Computed values

Compound, Space group, Case, Method, Remark, Result
bare copper(111), -, "reaction HfCp(NMe2)3 → Hf(C5H5)(NMe2)2* + NMe2* (HfCp(NMe2)3 = (cyclopentadienyl)tris(dimethylamido)hafnium) at a full inhibitor layer of acetic acid (bound by AcOH → C2H3O2* + ½ H2; 6.7 per nm²), less one molecule per cell,, 1.48 nm² supercell", rev-vdW-DF2//r2SCAN+rVV10, "not checked against measurements; a surface atom is drawn up, over an unknown barrier; from a constrained structure, not a true saddle; the inhibitors move aside, over an unknown barrier", "saddle-point energy relative to the isolated reactants 0.78 eV; activation barrier relative to the adsorbed state 1.28 eV; transition-state energy difference between the inhibited and uninhibited surfaces (inhibited − uninhibited, each at its best site) 0.98 eV"
perovskite SrTiO3, -, "(001) film at -1% biaxial strain, space group I4cm, pseudocubic axes a ≤ b", LDA, "the same calculation in r2SCAN+rVV10 missed its lab check; functionals disagree on how polar it is; the cell is polar, so this may be a frozen ferroelectric's response; r2SCAN+rVV10 missed a lab check of how strain shifts anatase's soft mode; omits the quantum motion that keeps real SrTiO3 non-polar", soft-mode frequency along the a axis 113 cm-1; soft-mode frequency along the b axis 112 cm-1; soft-mode frequency along the c axis 61 cm-1; relative contribution of the soft mode to the lattice dielectric constant along a 0.95; fractional soft-mode contribution to ε_ion along b 0.96; soft-mode fraction of the ionic dielectric constant along c 1
LaRhGe2, Cmcm, "r2SCAN structure, axes c < a < b", r2SCAN+SOC + Boltzmann transport with a constant relaxation time, the same calculation in r2SCAN missed its lab check on Hall coefficients for a constant mean free path; a component's sign depends on the scattering that is assumed; so anisotropic that a polycrystal's value can lie far from the mean, "ordinary Hall effect (OHE) coefficient in a weak a-axis magnetic field at 295 K (negative for electrons) 3.93 ×10⁻¹⁰ m³/C; ordinary RH at 295 K (H ∥ b, low-field limit, negative if electron-like) 0.155 ×10⁻¹⁰ m³/C; ordinary weak-field Hall coefficient at 295 K with the field along the c axis (negative for electron-like carriers) 1.92 ×10⁻¹⁰ m³/C; 295 K ordinary Hall coeff. (low field, avg. over directions, − for electrons, + for holes) 2.00 ×10⁻¹⁰ m³/C"
cubic boron nitride, -, "B-site Ta (TaB), N_defect = 1e20 cm^-3, charge state +2, free-carrier scattering omitted", PBEsol (partly with r2SCAN force constants) + T-matrix and Boltzmann transport, "the same calculation in r2SCAN missed its lab check on dopants that give free carriers; the defect's scattering is probably a little low; from a small supercell, whose images affect the defect strongly", average phonon-defect scattering rate at 3 THz 65 ns⁻¹; average phonon-defect scattering rate at 4 THz 1100 ns⁻¹; average phonon-defect scattering rate at 6 THz 61 ns⁻¹; average phonon-defect scattering rate at 8 THz 65 ns⁻¹; average phonon-defect scattering rate at 12 THz 120 ns⁻¹; average phonon-defect scattering rate at 16 THz 140 ns⁻¹
"a-InGaZnO₄ (low density, 4.75 g/cc)", -, "O atom (bonded to 2 In and 1 Zn; 2.52 Å from the defect) at an O vacancy holding two H (charge 0; as two H on metals; the missing O was bonded to 2 In and 1 Ga; nearest metals Ga at 1.7 Å, In at 2.0 Å, In at 2.4 Å, Ga at 3.3 Å and Zn at 3.8 Å)", HSE06 on r2SCAN geometries, such values missed their lab check; a learned potential made the glass, C_Q(¹⁷O) 5.56 MHz
titanium monoarsenide, P6₃/mmc, relaxed using the r2SCAN functional, HSE06 + Boltzmann transport with a constant mean free path, not checked against measurements, "three-axis-averaged transverse orbital Δρ/ρ(0) at Bℓ = 100 T nm (ℓ the mean free path) 3.0 %; three-axis-averaged transverse orbital Δρ/ρ(0) at Bℓ = 1000 T nm (ℓ the mean free path) 68 %; orbital Δρ/ρ (B ∥ I, three-axis average, Bℓ = 100 T nm) 1.6 %; orbital Δρ/ρ (B ∥ I, three-axis average, Bℓ = 1000 T nm) 23 %"
Si-site-doped SiGe (F-43m) with 3.7×10²⁰ In atoms per cm³ (1.56% of that sublattice), -, "ordered alloy phase, periodic dopants in the neutral charge state, lattice vectors of the r2SCAN-relaxed undoped host", r²SCAN, the same calculation in HSE06 missed its lab check, relative change in the optical effective mass due to spin-orbit coupling for the undoped host at the same hole density in the rigid-band approximation 14 %
"Pt(MeCp)Me3 adsorbed on hydroxylated monoclinic HfO2(-111), with 2.3 terminal OH, 2.3 bridging OH and 2.3 H2O per nm²", -, "coverage 0.76 per nm², intact", rev-vdW-DF2//r2SCAN+rVV10, not checked against measurements, E_ads (negative for stable adsorption) -0.63 eV